DFT results

Formula, Case, Method, Remark, Transition-state C–O bond length for the bond being broken [Å], "Transition-state imaginary-mode wavenumber with immobile slab atoms, sign dropped [1/cm]", net QTAIM charge on the adsorbate in the transition state [e], Zero-point energy correction to the forward activation energy [eV]
reaction CH3O* → CH3* + O* on Si-terminated ZrSi2(021) (axes c < a < b), -, rev-vdW-DF2, -, 2.04, 439, -1.15, -0.12
splitting of cyclo[C(CH₂CH₃)(O)CHCHCHCH] into an ethylcyclopentadienyl ligand and atomic oxygen (all adsorbed) on the (111) face of iridium, -, rev-vdW-DF2, -, 1.96, 308, -0.67, -0.05
acac(ads) → CH₃CCHC(CH₃)O(ads) + O(ads) on CoSi(100) with mixed Co/Si termination, acac: acetylacetonate, rev-vdW-DF2, "the barrier may be too low, as DFT didn't follow the whole path", 2.10, 154, -2.15, -0.05
*HCO → *CH + *O over Mo(321), -, rev-vdW-DF2, -, 1.80, 471, -1.43, -0.04
"surface reaction CH₃OH_ads → CH₃_ads + OH_ads on Al₃Ta(110), Al termination", -, rev-vdW-DF2, a structure isn't fully relaxed; the program warned about an electronic state, 2.19, 139, -0.81, -0.17
*HCO → *CH + *O over W(110), -, rev-vdW-DF2, -, 1.81, 449, -1.49, -0.05
decomposition of adsorbed COH to adsorbed OH and adsorbed atomic carbon on the Rh(111) surface, -, rev-vdW-DF2, -, 2.10, 205, -0.61, -0.05
dissociation of adsorbed HCO into CH* and O* on Si-terminated NiSi₂(111), -, rev-vdW-DF2, -, 1.99, 540, -2.21, -0.08
surface step CHOH(ads) → CH(ads) + OH(ads) on CsCl-structured RuSi(110) with mixed Ru/Si termination, -, rev-vdW-DF2, -, 1.84, 303, -0.84, -0.07
the reaction HCO* → CH* + O* on Ru(10-15), -, rev-vdW-DF2, -, 1.82, 539, -1.05, -0.02
CO(ads) → C(ads) + O(ads) over Si-terminated TaSi₂ (101̄2), -, rev-vdW-DF2, -, 1.74, 444, -2.40, -0.06
surface reaction CH₃O(ads) → CH₃(ads) + O(ads) on ScSi(010) with mixed Sc/Si termination (c < a < b), -, rev-vdW-DF2, -, 2.10, 486, -1.16, -0.13
scission of CO₂* into CO* and O* on γ-TiAl(110) terminated by Al, -, rev-vdW-DF2, -, 1.67, 218, -2.59, -0.06
*CH₃CH(CH₃)NC(CH₃)NC(CH₃)₂O → *CH₃CH(CH₃)NC(CH₃)NC(CH₃)CH₃ + *O over Cu(111), -, rev-vdW-DF2, -, 2.08, 154, -1.00, -0.05
the reaction CHOH* → CH* + OH* on Si-terminated IrSi(011) (axes b < a < c), -, rev-vdW-DF2, -, 1.79, 273, -0.64, -0.05
"surface reaction CH₃OH_ads → CH₃_ads + OH_ads on RuAl(100), Al termination", -, rev-vdW-DF2, a structure isn't fully relaxed, 2.28, 253, -0.83, -0.20
HCHO(ads) → CH₂(ads) + O(ads) on Si-terminated PtSi(011) (axes b < a < c), -, rev-vdW-DF2, -, 2.35, 269, -1.82, -0.11